DFT results

crystal	symmetry	case	theory	result
Ca₂MoN₄V	No. 194	(112̄2) face	r2SCAN	workfunction 2.40 eV
AgCaCl₄Cu	No. 74	-	r2SCAN	enthalpy of formation -1.49 eV/atom
Ti2Sn3	Cmce	-	the learned potential PET-MAD, at its own relaxed structure and not DFT's	MLIP-relaxed volume 20.89 Å3/atom; MLIP formation energy (MLIP-relaxed structures) -0.308 eV/atom; ML-potential decomposition energy (negative if stable, all structures relaxed with the same potential) -10 meV/atom
MgN₅SrYZr₂	No. 160	-	r2SCAN	K0 169 GPa
B₅C₃₈N₅	No. 8	-	r2SCAN	magnetic moment 0.00 Bohr magnetons per atom
SiTi₃	No. 82	u: 5.1, double counting: fixed, bands: pbesol, kelvin: 600	PBEsol+DMFT at 600 K with U = 5.1 eV and a fixed double counting	magnetic-ion contribution to the states at the poorer edge of the DMFT gap (0 if there is no gap or a wide band sets it) 0.00 %
cesium metaborate	No. 140	-	r2SCAN	shear modulus 10 GPa; Young's modulus E 25 GPa
AuGeNbO₅	No. 29	-	r2SCAN	magnetic moment 0.00 Bohr magnetons per atom
TaMoC	P4/nmm	no spin	r2SCAN	V/N 12.8 Å3/atom
HfZnP	P4/nmm	-	r2SCAN+rVV10	theoretical density 9.24 g/cm³; energy relative to competing phases 200 meV/atom; energy of cohesion 4.74 eV/atom; density of states at the Fermi level 0.30 per eV per atom
SrSc2O2	I4/mmm	-	r2SCAN	maximum magnetic moment on an individual atom 0.10 μ_B; spontaneous magnetization 0.02 T; magnitude of the spin polarisation of the Fermi-level density of states 4 %
Li2SrIn2Ge2	R-3m	-	r2SCAN	V/N 22.1 Å3/atom
MgNSc	No. 129	-	r2SCAN	V/N 15.1 Å3/atom
CdCs₂I₆Sr	No. 14	-	r2SCAN+rVV10	calculated Eg 2.98 eV
CoMgO₄Si	No. 62	-	r2SCAN+U	K0 141 GPa
AgGeRu₂	No. 38	-	r2SCAN	V/N 14.6 Å3/atom